First-principles data

Task: estimate the r2SCAN+rVV10 result for (Ga, P) co-doped anatase TiO2 (1 Ga_Ti + 1 P_Ti in 16 f.u.) (lowest arrangement found, stress-free, space group P1, the ideal anatase cell's axes a ≤ b) (remark: not checked against measurements; includes local shifts around the defects).
Answer: mean polar displacement of Ti along a 0.010 Å, mean polar displacement of Ti along b 0.006 Å and mean polar displacement of Ti along c 0.011 Å

Q: What does HSE give for Cl on As's site in zinc-blende GaAs (F-43m)?
A: The distance from the Cl atom to its nearest neighbour, Ga (charge 0) is 2.43 Å and the displacement of the Cl atom from the lattice site (charge 0) is 0.87 Å.